We ran PBE on an Ag-for-Zn substitution (site 2 of 2) in ordered Mg₀.₄Zn₀.₆O (#166) (substitution level 1/12) (remark: doubtful) and found that its M_tot per cell is 1.001 Bohr magnetons and its largest atomic spin magnetic moment is 0.347 Bohr magnetons.
When the ordered Ga₀.₅Al₀.₅As₀.₅P₀.₅(0 1 0) surface (#8) (thickness t = 17.7 Å) is calculated with SevenNet-0 (machine-learned potential), the surface energy is 0.67 J/m2.
When La₄Mn₃FeSi₄ (#121) is calculated with PBE, the net magnetization is 0.43 μB per atom.
When a neutral W-on-Nb antisite defect in NbW₂CN₂ (#187) (24-atom simulation cell, with respect to the elemental phases) is calculated with PET-OMat-S (machine-learned potential), the energy of formation is 1.84 eV.
We ran MACE-MPA-0 (machine-learned potential) on Li16Nb2P8O (R-3) and found that its average volume per atom is 16.0 Å³/atom.
We ran r²SCAN on a neutral B self-interstitial in boron nitride (#187) (48-atom supercell) and found that its M_tot per cell is 1 Bohr magnetons and its largest atomic spin magnetic moment is 0.168 Bohr magnetons.
We ran HSE06 on a Ge-for-Hf substitution in HfSnO₄ (#113) (substitution level 1/4) and found that its calculated largest energy gap near the Fermi level is 3.812 eV and its calculated energy gap between occupied and unoccupied states is 3.812 eV.
We ran PBEsol on the (11-20) surface of PbSnSTe (R3m) (8.6 Å film) and found that its E_vac − E_CBM is 3.73 eV.
We ran MACE-MPA-0 (machine-learned potential) on the VNbSe₄(1 0 0) surface (#65) (thickness t = 17.3 Å) and found that its surface energy is 0.19 J/m2.
When K2Ba3SrCa2 (R3m) is calculated with LDA, the DOS within ~0.4 eV of E_F is 1.462 states/eV per atom.
When a 2D form of ordered InTe₀.₅S₀.₅ is calculated with PBE (remark: doubtful), the VBM depth below vacuum is 5.72 eV.
We ran rVV10 on a neutral Fe-on-Te antisite defect in tetragonal iron telluride (32-atom supercell) and found that its DOS within ~0.4 eV of E_F is 0.717 states/eV per atom, its spin polarisation of the electronic states near the Fermi level is 12.13 %, its M_tot per cell is 35.38 Bohr magnetons and its largest atomic spin magnetic moment is 2.942 Bohr magnetons.
When bulk AlAs (F-43m) is measured, the smallest direct gap is 3.01 eV (300 K). We ran PBEsol on the (110) surface of zinc-blende AlAs (F-43m) (12.2 Å film) and found that its calculated direct band gap is 1.525 eV.
When alpha-arsenic is calculated with LDA, the highest zone-center phonon frequency of the computed cell is 251.1 cm^-1.
When neutral H at an interstitial site in Pt₂Si₃ (#194) (30-atom supercell) is calculated with PBE, the DOS within ~0.4 eV of E_F is 0.260 states/eV per atom.
When ordered NbPSe₀.₇₅S₀.₂₅ (#5) is calculated with PBE (remark: doubtful: it includes the strain energy of another functional's geometry), the formation energy from the elements is -0.72 eV per atom.